Compound; Case; Theory; Remark; Shortest bond from adsorbate S to surface Si [Å]
atomic sulfur on chlorine-terminated silicon (100) (2×1) with one chlorine per dimer atom; coverage 0.85 per nm²; r2SCAN+rVV10; a bond of the surface opens; 2.13